Calculated properties

Formula	Theory	Transition-state B–C bond length for the bond being broken [angstrom]	Modulus of the imaginary harmonic frequency of the transition structure on a rigid slab [cm⁻¹]	Bader charge on the adsorbate in the transition state (net) [e]	Zero-point energy correction to the forward activation energy [eV]
BC* → B* + C* on the Rh(211) surface	rev-vdW-DF2	2.04	239	-0.20	-0.05